{"compound": "clean TiN(100)", "system": "reaction [C2H6N]* + Mo(CO)6 → [C2H6N]Mo(CO)5* + CO at a full inhibitor layer of bis(dimethylamino)dimethylsilane (bound by SiMe2(NMe2)2 → SiC4H12N* + C2H6N*; 1.1 per nm²), 1.78 nm² supercell, gas pressure 10 Pa", "method": "transition-state theory on optB88-vdW//r²SCAN+rVV10", "remark": "not checked against measurements; an unconfirmed saddle; with estimated vibrations", "log10 k_fwd (k_fwd in s⁻¹, adsorbed reactant) at 250 °C": -7.8}
{"compound": "amorphous SiO₂ with 4.1×10¹⁴ OH/cm²", "system": "MoO2Cl2 adsorbed on a full inhibitor layer of phenol (bound by phenol + OH* → C6H5O* + H2O; 4.1 per nm²), 1.45 nm² supercell", "method": "r²SCAN+rVV10", "remark": "not checked against measurements; one patch of a glass that a learned potential made; the slab has a lower form", "E_ads of the molecule (negative = bound) [eV]": -0.49}
{"compound": "clean ruthenium (0001) surface", "system": "reaction Ru(acac)3 → C15H20O6Ru* + H* (by C-H scission; Ru(acac)3 = tris(acetylacetonato)ruthenium) at a full inhibitor layer of butanethiol (bound by BuSH → C4H9S* + ½ H2; 5.7 per nm²), less one molecule per cell,, 1.57 nm² supercell, gas pressure 10 Pa", "method": "transition-state theory on r²SCAN+rVV10", "remark": "not checked against measurements; a product has no bond to the surface, and might desorb; assumes that the H is carried off; with estimated vibrations", "common logarithm of the net per-site reaction rate in s⁻¹ at 150 °C, competition from other reactions ignored": -14.3, "common logarithm of the net per-site reaction rate in s⁻¹ at 250 °C, competition from other reactions ignored": -12.9, "common logarithm of the net per-site reaction rate in s⁻¹ at 350 °C, competition from other reactions ignored": -11.9}
{"compound": "clean copper (111) surface", "system": "reaction [C4H9S]* + AlH3(NMe3) → [C4H9S]AlH3* + NMe3 (AlH3(NMe3) = trihydrido(trimethylamine)aluminium) at a full inhibitor layer of butanethiol (bound by BuSH → C4H9S* + ½ H2; 6.1 per nm²), 1.48 nm² supercell", "method": "optB88-vdW//r²SCAN+rVV10", "remark": "not checked against measurements; a higher saddle may lie on the way", "energy of the transition state with respect to the separated reactants [eV]": 2.10, "Ea from the adsorbed state [eV]": 2.49}